{"compound": "CSi3", "space_group": "No. 156", "system": "+2.4% uniaxial strain along [0001]", "method": "Tersoff (force field)", "energy relative to the unstrained cell [meV/atom]": 7.055, "uniaxial stress, positive in tension [GPa]": 6.487}
{"compound": "orthorhombic germanium(II) selenide", "system": "-0.8% biaxial strain in the (100) plane", "method": "LDA", "energy relative to the unstrained cell [meV/atom]": 1.306, "mean in-plane stress, positive in tension [GPa]": -0.976}
{"compound": "SnGe", "space_group": "No. 119", "system": "+2% uniaxial strain along [110], other dimensions held", "method": "GFN1-xTB (tight binding)", "energy relative to the unstrained cell [meV/atom]": 4.089, "uniaxial stress, positive in tension [GPa]": 3.113}
{"compound": "In3GaO6", "space_group": "No. 146", "system": "+1.12% shear strain between [0001] and [11-20]", "method": "PBE", "energy relative to the unstrained cell [meV/atom]": 0.283, "shear stress [GPa]": 0.649}
{"compound": "titanium(III) nitride", "system": "+3.6% biaxial strain in the (001) plane, other dimensions held", "method": "GFN1-xTB (tight binding)", "energy relative to the unstrained cell [meV/atom]": 39.55, "mean in-plane stress, positive in tension [GPa]": 15.79}
{"compound": "CuSn4", "space_group": "No. 68", "system": "+2% biaxial strain in the (001) plane", "method": "CHGNet 0.3.0 (machine-learned potential)", "energy relative to the unstrained cell [meV/atom]": 1.479, "mean in-plane stress, positive in tension [GPa]": 0.471}
{"compound": "Mg2Zn3O5", "space_group": "Cm", "system": "+2.4% biaxial strain in the (001) plane, other dimensions held", "method": "r²SCAN", "energy relative to the unstrained cell [meV/atom]": 12.58, "mean in-plane stress, positive in tension [GPa]": 6.904}
{"compound": "Ge3Si3N8", "space_group": "No. 5", "system": "-1% biaxial strain in the (100) plane", "method": "MACE-MPA-0+D3(BJ) (machine-learned potential)", "energy relative to the unstrained cell [meV/atom]": 1.957, "mean in-plane stress, positive in tension [GPa]": -2.972}
{"compound": "Si2GeO6", "space_group": "C222", "system": "+0.75% biaxial strain in the (001) plane", "method": "PBEsol", "energy relative to the unstrained cell [meV/atom]": 0.477, "mean in-plane stress, positive in tension [GPa]": 0.863}
{"compound": "Fe6Co5Ni", "space_group": "No. 47", "system": "+3% shear strain between [010] and [100]", "method": "MEAM (force field)", "energy relative to the unstrained cell [meV/atom]": 5.050, "shear stress [GPa]": 4.634}
{"compound": "CdZnSn2O6", "space_group": "No. 146", "system": "+3% biaxial strain in the (10-10) plane, other dimensions held", "method": "MACE-MPA-0+D3(BJ) (machine-learned potential)", "energy relative to the unstrained cell [meV/atom]": 19.11, "mean in-plane stress, positive in tension [GPa]": 7.420}
{"compound": "corundum-type Mg4Ta2O9", "space_group": "No. 165", "system": "-1.2% biaxial strain in the (11-20) plane", "method": "PBEsol", "energy relative to the unstrained cell [meV/atom]": 3.100, "mean in-plane stress, positive in tension [GPa]": -3.626}
{"compound": "BiSb3Te6", "space_group": "R3m", "system": "+2.4% uniaxial strain along [1-100], other dimensions held", "method": "PBE+D3(BJ)", "energy relative to the unstrained cell [meV/atom]": 4.344, "uniaxial stress, positive in tension [GPa]": 1.778}
{"compound": "SnGeSi", "space_group": "P3m1", "system": "+1.2% uniaxial strain along [0001]", "method": "GFN1-xTB (tight binding)", "energy relative to the unstrained cell [meV/atom]": 1.051, "uniaxial stress, positive in tension [GPa]": 1.095}
{"compound": "ScGaN2", "space_group": "No. 156", "system": "+1.8% shear strain between [11-20] and [0001]", "method": "PBEsol", "energy relative to the unstrained cell [meV/atom]": 0.715, "shear stress [GPa]": 0.990}
{"compound": "Ba2YCu3O8", "space_group": "P4/mmm", "system": "-3% biaxial strain in the (001) plane", "method": "PBE", "energy relative to the unstrained cell [meV/atom]": 23.38, "mean in-plane stress, positive in tension [GPa]": -10.28}